Calculated properties

LAK predicts that rhombohedral Al3CuNbTi (R3m, no. 160) has a density of states within about 0.2 eV of the Fermi level of 0.512 states/eV per atom. r2SCAN meta-GGA gives trigonal HfY2As3 (P-3m1, no. 164) (in the Y2HfP3 lattice) a resistivity from phonons at 300 K (in the basal plane) of 17.20 μΩ cm, a resistivity from phonons at 300 K (along c) of 29.38 μΩ cm, an electron-phonon coupling constant λ of 0.235 and an electrons' mean free path at 300 K of 11.65 nm. HSE06+D3(BJ) gives tetragonal Nb3Te2 (I4/mmm, no. 139) (under biaxial strain of +2% in the (001) plane) a lowest optical phonon at the zone centre (negative if imaginary) of 49.07 cm⁻¹. MS2 predicts that trigonal AlGaNP (P3m1, no. 156) has a calculated band gap of 0.00 eV. MACE-MPA-0 (machine-learned potential) predicts that Hg4ZnS4Se (R3m) has a volume of 26.4 Å³/atom. HSE06+BSE gives wurtzite-derived Mg2PN3 (under biaxial strain of -2% in the (100) plane) a binding energy of the lowest direct exciton of 0.574 eV and a refractive index at 589 nm with excitons of 2.149. r2SCAN meta-GGA predicts that rhombohedral Ba2GeAl (R3m, no. 160) has a formation energy of -0.45 eV/atom. PET-OMAD-S (machine-learned potential) predicts that orthorhombic BaH2 has a shear modulus (Hill average) of 15.04 GPa, a Young's modulus (Hill average) of 38.50 GPa, a Poisson's ratio (Hill average) of 0.280, a longitudinal speed of sound in a polycrystal of 3.356 km/s, a transverse speed of sound in a polycrystal of 1.856 km/s and an elastic Debye temperature of 236.4 K. HSE06 hybrid DFT gives orthorhombic Lu2O3 (Pnma, no. 62) a calculated band gap of 4.42 eV. In the lab, Lu2O3 (cubic, Ia-3) shows a band gap of 5.8 eV. r2SCAN meta-GGA gives RhAu3 (Pm-3m) a formation energy of 0.16 eV/atom. r2SCAN meta-GGA gives orthorhombic Li2H4O2BrI (Pmm2, no. 25) (under uniaxial strain of -0.5% in the [001] direction) a longest distance from Li to its first shell of neighbours of 2.048 Å and a mean transverse strain of 0.155 %. GGA-PBEsol predicts that tetragonal CdNa3H5 (I4/mcm, no. 140) has a lowest optical phonon at the zone centre (negative if imaginary) of -184.3 cm⁻¹, a mean electronic relative permittivity of 3.808, a long-wavelength refractive index (mean over directions) of 1.951 and a birefringence (extraordinary less ordinary index) of 0.021.